Computed values

When Cu2CdIn2Se5 [Cm] is calculated with N12 (remark: doubtful: it includes the strain energy of another functional's geometry), the energy of formation is -0.4 eV/atom. We ran r2SCAN meta-GGA on cubic tantalum zinc nitride Ta₃Zn₂N [P4₁32, no. 213] and found that its energy of formation is -0.6 eV/atom. We ran r2SCAN+SOC on Hf4ZrC5 [I4/m] (remark: doubtful: it includes the strain energy of another functional's geometry) and found that its energy of formation is -1.1 eV/atom. We ran TM on trigonal strontium bismuth sulfide SrBi₂S₆ [P3̄1m, no. 162] and found that its energy of formation is -0.4 eV/atom. When AlVNb2O8 [Cm] is calculated with r2SCAN meta-GGA, the energy of formation is -3.0 eV/atom. When tetragonal strontium iridium nitride Sr₂IrN₂ [I4/mmm, no. 139] is calculated with DFT (PBEsol), the energy of formation is -0.6 eV/atom. We ran vdW-DF2 on six-layer hexagonal barium ruthenate (remark: doubtful: it includes the strain energy of another functional's geometry) and found that its energy of formation is -2.2 eV/atom. We ran PET-MAD-S 1.6 (machine-learned potential) on trigonal TiMo₂ intermetallic [P3̄m1, no. 164] and found that its energy of formation is -0.2 eV/atom. When rhombohedral Sc₈Si₄Te₃Se [R3̄m, no. 166] is calculated with HSE06 hybrid DFT (remark: doubtful: it includes the strain energy of another functional's geometry), the energy of formation is -1.1 eV/atom. We ran DFT (PBEsol) on orthorhombic AgSn₄ intermetallic [Ccce, no. 68] and found that its energy of formation is 0.0 eV/atom. We ran DFT (PBEsol) on TiRu2Si [Fm-3m] and found that its energy of formation is -0.9 eV/atom. We ran BEEF-vdW on hexagonal calcium zinc germanide CaZnGe [P6̄2m, no. 189] (remark: doubtful: it includes the strain energy of another functional's geometry) and found that its energy of formation is -0.5 eV/atom. We ran r2SCAN+D4 on monoclinic Cd₂Hg₈S₅Se₅ [Cm, no. 8] (remark: doubtful: it includes the strain energy of another functional's geometry) and found that its energy of formation is -0.3 eV/atom. Experiment gives BaZrO3 (Pm-3m) a formation enthalpy of -1779.4 kJ/mol. We ran SevenNet-0+D3(BJ) (machine-learned potential) on tetragonal BaZrO₃ (barium zirconate) [I4/mcm, no. 140] and found that its energy of formation is -3.4 eV/atom. We ran PET-OMat-S (machine-learned potential) on RbMgSbBr6 [P312] and found that its energy of formation is -1.3 eV/atom. When orthorhombic Ca₂GeS₄ [Fddd, no. 70] is calculated with HSE06 hybrid DFT, the energy of formation is -1.5 eV/atom. When Sn3Pt2S10 [C2/m] is calculated with mBEEF (remark: doubtful: it includes the strain energy of another functional's geometry), the energy of formation is -0.4 eV/atom. When monoclinic sodium zirconium oxide NaZr₃O₆ [Cm, no. 8] is calculated with GAM (remark: doubtful: it includes the strain energy of another functional's geometry), the energy of formation is -2.6 eV/atom. We ran MACE-MPA-0 (machine-learned potential) on orthorhombic Ag₃TeSe₄ [Pmn2₁, no. 31] and found that its energy of formation is 0.0 eV/atom. Experimentally, NiMoO4 (C2/m) has a formation enthalpy of -251.3 kcal/mol (298 K). We ran WC on alpha-nickel molybdate (remark: doubtful: it includes the strain energy of another functional's geometry) and found that its energy of formation is -1.6 eV/atom. We ran PET-OMat-S (machine-learned potential) on monoclinic mercury zinc sulfide HgZn₂S₃ [P2₁, no. 4] and found that its energy of formation is -0.6 eV/atom. When orthorhombic barium strontium vanadium oxide BaSrVO₄ [Cmcm, no. 63] is calculated with vdW-DF (remark: doubtful: it includes the strain energy of another functional's geometry), the energy of formation is -3.0 eV/atom. We ran r2SCAN+D3(BJ) on tetragonal TaAsO₅ [P4/n, no. 85] and found that its energy of formation is -2.2 eV/atom. When monoclinic AgGaSe₂O₈ [C2/m, no. 12] is calculated with SevenNet-l3i5 (machine-learned potential), the energy of formation is -0.8 eV/atom. We ran BEEF-vdW on monoclinic CaMg₂Zn₉ intermetallic [C2/m, no. 12] (remark: doubtful: it includes the strain energy of another functional's geometry) and found that its energy of formation is -0.2 eV/atom. We ran AM05 on triclinic Ag₂InGaSeTe₃ [P1, no. 1] and found that its energy of formation is -0.2 eV/atom. When trigonal La₂Fe₃ intermetallic [P3̄m1, no. 164] is calculated with r2SCAN meta-GGA (remark: doubtful: it includes the strain energy of another functional's geometry), the energy of formation is 0.2 eV/atom. We ran DFT (PBEsol) on monoclinic CeRuSn intermetallic [C2/m, no. 12] and found that its energy of formation is -0.6 eV/atom. We ran HSE06 hybrid DFT on NbNiSi [Pnma] (remark: doubtful: it includes the strain energy of another functional's geometry) and found that its energy of formation is -0.8 eV/atom. We ran rVV10 on trigonal CaGeSeO₆ [P312, no. 149] (remark: doubtful: it includes the strain energy of another functional's geometry) and found that its energy of formation is -1.6 eV/atom. When Sn3Si3C4Ge2 [Cm] is calculated with DFT (PBEsol), the energy of formation is 0.5 eV/atom. We ran r2SCAN meta-GGA on Mg3Sn5O8 [P4mm] (remark: doubtful: it includes the strain energy of another functional's geometry) and found that its energy of formation is -1.8 eV/atom.